First-principles data

AlB<sub>3</sub>As<sub>4</sub> (11-20) surface in R3m, film 3.5 angstroms in thickness
functional: GGA-PBEsol
conduction band minimum below the vacuum level: 4.13 eV

HgC<sub>4</sub>N<sub>2</sub>H<sub>4</sub>Br<sub>2</sub> (100) surface in C2/m, film 6.0 angstroms in thickness
functional: HSE12s
conduction band minimum below the vacuum level: 3.48 eV

InAlBi<sub>2</sub> (110) surface in I-42d, film 4.6 angstroms in thickness
functional: sX-LDA
conduction band minimum below the vacuum level: 3.78 eV

high-temperature barium metasilicate (001) surface, film 18.7 angstroms in thickness
functional: SCAN+rVV10
conduction band minimum below the vacuum level: 0.64 eV

In<sub>3</sub>AlAs<sub>4</sub> (11-20) surface in P3m1, film 10.5 angstroms in thickness
functional: HISS
conduction band minimum below the vacuum level: 3.77 eV

AsP5, sheet
functional: DFT-LDA
remark: doubtful
conduction band minimum below the vacuum level: 4.45 eV

Ba<sub>6</sub>PtS<sub>5</sub> (010) surface in C2/m, film 20.1 angstroms in thickness
functional: rev-vdW-DF2
conduction band minimum below the vacuum level: 2.40 eV

CsHg<sub>2</sub>GaTe<sub>4</sub> (001) surface in I222, film 14.1 angstroms in thickness
functional: GGA-PBEsol
conduction band minimum below the vacuum level: 3.95 eV

InGa<sub>3</sub>P<sub>3</sub>As (11-20) surface in R3m, film 9.9 angstroms in thickness
functional: HSE06 hybrid DFT
conduction band minimum below the vacuum level: 4.02 eV

Cs<sub>2</sub>NaTiF<sub>6</sub> (110) surface in Fm-3m, film 6.2 angstroms in thickness
functional: GGA-PBEsol
conduction band minimum below the vacuum level: 1.78 eV

Sc<sub>2</sub>BiSbO<sub>8</sub> (010) surface in Cmmm, film 10.4 angstroms in thickness
functional: TM
conduction band minimum below the vacuum level: 6.49 eV

BaHfS<sub>3</sub> (barium hafnium sulfide) in R-3c, (10-10) surface plane, film 6.1 angstroms in thickness
functional: GGA-PBEsol
conduction band minimum below the vacuum level: 3.94 eV

SrAl<sub>2</sub>Ge<sub>2</sub>O<sub>8</sub> (10-11) surface in P-3, film 11.9 angstroms in thickness
functional: sX-LDA
conduction band minimum below the vacuum level: 3.86 eV

RbNaCdO2 in C2/c, (001) surface, 7.2 Å film
functional: r2SCAN meta-GGA
conduction band minimum below the vacuum level: 2.10 eV

BaCeN<sub>2</sub> (11-20) surface in P6<sub>3</sub>/mmc, film 9.1 angstroms in thickness
functional: HISS
conduction band minimum below the vacuum level: 0.99 eV

Ba<sub>2</sub>MgBi<sub>2</sub> (100) surface in Cmc2<sub>1</sub>, film 9.9 angstroms in thickness
functional: MS-PBEl
conduction band minimum below the vacuum level: 2.74 eV